DFT results

tetragonal CaCs2I4 in No. 139, +1.6% biaxial strain in the (001) plane, other dimensions held
functional: hybrid DFT (HSE06)
theoretical band-gap energy: 4.70 eV

Nb2Ag in I4/mmm
functional: hybrid DFT (HSE06)
theoretical band-gap energy: 0.00 eV

tetragonal Y2Lu3Mg in No. 123, on the lattice of MgLa3Y2
functional: hybrid DFT (HSE06)
theoretical band-gap energy: 0.00 eV

cubic InAlLa6C2 in No. 225
functional: hybrid DFT (HSE06)
theoretical band-gap energy: 0.00 eV

laitakarite (Bi4Se3), -3% uniaxial strain along [1-100]
functional: DFT (LDA)
theoretical band-gap energy: 0.00 eV

trigonal Hf3SSe5 in No. 156, at 2 GPa
functional: rVV10
theoretical band-gap energy: 0.29 eV

ZnIn3AsTe4 in P1, on the lattice of ZnIn3AsSe4
functional: HISS
theoretical band-gap energy: 1.93 eV

orthorhombic RhIrCa in No. 74
functional: DFT (r2SCAN)
theoretical band-gap energy: 0.00 eV

hexagonal Cu3Ni2Mg in No. 191
functional: hybrid DFT (HSE06)
theoretical band-gap energy: 0.00 eV

cubic Ir2Na in No. 227, on the lattice of NaPt2
functional: hybrid DFT (HSE06)
theoretical band-gap energy: 0.00 eV

trigonal BGa2As2Sb in No. 156
functional: HLE17
theoretical band-gap energy: 0.84 eV

L12 TiNi3 in Pm-3m
functional: hybrid DFT (HSE06)
theoretical band-gap energy: 0.00 eV

hexagonal TaNiP2 in No. 194
functional: HISS
theoretical band-gap energy: 0.00 eV

PtAg3 in Pm-3m, +3% uniaxial strain along [111]
functional: HSEsol
theoretical band-gap energy: 0.00 eV

tetragonal GeSi7 in No. 121, +2% biaxial strain in the (001) plane
functional: HSE03
theoretical band-gap energy: 0.66 eV

tetragonal Cu4Nb in No. 87
functional: PBEsol+DMFT
theoretical band-gap energy: 0.00 eV

Sn3SiGe4 in Cm, -1.5% uniaxial strain along [001]
functional: AM05
theoretical band-gap energy: 0.00 eV

ZrNi2Si2 in I4/mmm, -0.75% biaxial strain in the (110) plane
functional: optB86b-vdW
theoretical band-gap energy: 0.00 eV

monoclinic SrO2 in No. 15, -0.75% biaxial strain in the (001) plane
functional: AM05
theoretical band-gap energy: 2.72 eV

V2ZrTiN4 in Cmmm
functional: LAK
remark: not the ground state; doubtful
theoretical band-gap energy: 0.00 eV

trigonal In4As3Sb in No. 156
functional: B1WC
theoretical band-gap energy: 0.00 eV

hexagonal AgBa2LiAs2 in No. 187, on the lattice of LiBa2AgP2
functional: hybrid DFT (HSE06)
theoretical band-gap energy: 0.97 eV

orthorhombic Al3BAs2P2 in No. 42
functional: DFT (LDA)
theoretical band-gap energy: 0.89 eV

tetragonal MnCo in No. 123
functional: PBEsol+SOC
theoretical band-gap energy: 0.00 eV

tetragonal GaFrO2 in No. 122, -1.2% biaxial strain in the (001) plane
functional: hybrid DFT (HSE06)
theoretical band-gap energy: 4.57 eV

tetragonal GaCd2LiO4 in No. 121
functional: LDA+U
theoretical band-gap energy: 0.95 eV

orthorhombic NiWB in No. 63
functional: hybrid DFT (HSE06)
theoretical band-gap energy: 0.00 eV

orthorhombic SnGeSeTe in No. 31
functional: optB86b-vdW
theoretical band-gap energy: 0.43 eV

orthorhombic TiNbSi2 in No. 31
functional: DFT (r2SCAN)
theoretical band-gap energy: 0.00 eV

triclinic W4Se3S3Te2 in No. 1
functional: r2SCAN+D3(BJ)
theoretical band-gap energy: 0.94 eV

hexagonal AlKPH in No. 186, on the lattice of RbAlPH
functional: hybrid DFT (HSE06)
theoretical band-gap energy: 3.13 eV

rhombohedral BiCaO3 in No. 146
functional: HISS
theoretical band-gap energy: 3.59 eV